Computed values

The (010) surface of BaMo2(P2O7)2 (C2/c) (ending in 2 O (out of 6 O) over half a plane of Ba, 2 P, 4 O (out of 6 O) and 2 O, from the bulk band edges) was studied in HSE06, where its valence band maximum below the vacuum level equals 5.21 eV.
a tetragonal Ag3Hg2In3Te8(001) slab (P-4) (a half layer of Hg termination above 2 Te, from the bulk band edges) was studied in HSE06, where its valence band maximum below the vacuum level equals 5.12 eV.
Within HSE06, the (101) surface of K2TiF5 (Pnma) (ending in 2 K over KF2, from the bulk band edges) is found to have a valence band maximum below the vacuum level of 3.53 eV.
a monoclinic La3VO5(OH)3(001) slab (P21/m) (2 O termination above OH3, from the bulk band edges) was studied in HSE06, where its valence band maximum below the vacuum level equals 4.65 eV.